rev-vdW-DF2 run on elementary step IrF2* + H* → IrF* + HF* on Al/Ir-terminated IrAl(110) (remark: this method puts whole depositions too far uphill) finished: energy change of the surface reaction, each species adsorbed on its own = 0.51 eV
rev-vdW-DF2//r2SCAN+rVV10 run on Cu(111) (clean surface), reaction RuO4 → RuO3* + O* at a full inhibitor layer of methanethiol (bound by MeSH → CH3S* + ½ H2; 6.1 per nm²), less one molecule per cell,, supercell area of 1.48 nm² (remark: not checked against measurements; the inhibitors move aside, over an unknown barrier) finished: reaction energy to the adsorbed products, relative to the separated reactants = -1.38 eV
rev-vdW-DF2 run on surface reaction CH3CCH(a) → CH2CCH(a) + H(a) on the N termination of ε-TaN(10-11) (remark: not checked against measurements) finished: energy change of the surface reaction, each species adsorbed on its own = -0.82 eV
r2SCAN on r2SCAN+rVV10 geometries run on hydrogenated amorphous SiC with 42 atomic percent hydrogen (simulated as Si40C44H60), reaction Si-H + HF → Si-F + H2 of one molecule with one Si-H bond, lowest identified by screening such bonds (remark: the same calculation in r2SCAN+rVV10 missed its lab check on reaction energies; the glass is a bond-switching model) finished: reaction energy ΔE (from the isolated molecule and bare glass, byproduct released as gas, negative if favorable) = -1.52 eV
r2SCAN+rVV10//rev-vdW-DF2 run on reaction Mo((CH3)3CN)(NH3)* → Mo((CH3)3CNH)(NH2)* on Mo/N-terminated β-Mo2N(001) (remark: this method puts whole depositions too far uphill; the program warned about an electronic state) finished: energy change of the surface reaction, each species adsorbed on its own = -0.98 eV
r2SCAN+rVV10//rev-vdW-DF2 run on elementary step CH2CC* + * → CHCC* + H* on tetragonal MoSi2(112) with Si termination (remark: not checked against measurements) finished: energy change of the surface reaction, each species adsorbed on its own = -0.47 eV
RPBE//rev-vdW-DF2 run on reaction Ti(CH3CH(CH2)CH3)F3* + H* → TiF3* + CH3CH(CH3)CH3* on Al-terminated γ-TiAl(110) (remark: this method puts whole depositions too far uphill; may include the slab's own magnetism) finished: energy change of the surface reaction, each species adsorbed on its own = -0.01 eV
rev-vdW-DF2 run on reaction Ni(CH2CHCH2)(Cp)* → Ni(CH2CHCH)(Cp)* + H* on Ni(111) (remark: this method puts whole depositions too far uphill) finished: energy change of the surface reaction, each species adsorbed on its own = -1.61 eV